Computed values

| formula | symmetry | system | method | remark | result |
|---|---|---|---|---|---|
| Zr3C2 | P-3m1 | biaxial ε∥ = +1.5%, (11-20) plane | vdW-DF2 | - | volume 16.9 Å³/atom |
| Al3GaP2Bi2 | C2 | - | B3LYP | doubtful: it includes the strain energy of another functional's geometry | energy of mixing from Al2PBi and Ga2PBi in the I-42d structure 1.289 meV/atom |
| Na2CaSnSTe3 | Cm | biaxial ε∥ = +3%, (100) plane | GGA-PBEsol | without LO-TO splitting | highest zone-center phonon frequency 306 cm-1 |
| CdHg3Zn4Te8 | P3m1 | - | GGA-PBEsol | - | formation energy -0.28 eV/atom |
| Ti4Pt4In2BiSb | I-4 | +1.5% uniaxial strain along [110] | r2SCAN+D3(BJ)-ATM | - | energy relative to the unstrained cell 2.127 meV/atom; uniaxial stress, positive in tension 2.296 GPa |
| Sr4ZnS5 | I4/mmm | - | r2SCAN+D4 | - | mean electron effective mass 0.38 m_e |
| Hf4Fe | I4/m | at 6 GPa | DFT-LDA | - | net magnetic moment 0.00 μB/atom |
| Co3Pt3Ni2 | Fmmm | - | HSEsol | - | volume 12.9 Å³/atom |
| Ti8Al2BiSb | P-1 | - | GGA-PBEsol | - | longitudinal speed of sound in a polycrystal 5.782 km/s; transverse speed of sound in a polycrystal 3.228 km/s; elastic Debye temperature 414.4 K |
| YGe3 | Cmcm | +2.4% equibiaxial strain in (010), other strain components zero | r²SCAN | without LO-TO splitting | highest zone-center phonon frequency 250 cm-1 |
| HfSn2S6 | R-3 | - | HSE06+D3(BJ) | - | mean electron effective mass 0.47 m_e |
| MgHgSn2P4 | I-4 | - | r²SCAN | - | lattice constant a 5.909 Å; lattice constant c 11.55 Å; density 4.827 g/cm³; mean distance to the nearest neighbour 2.531 Å; mean distance from Sn to its 4 nearest neighbours 2.523 Å |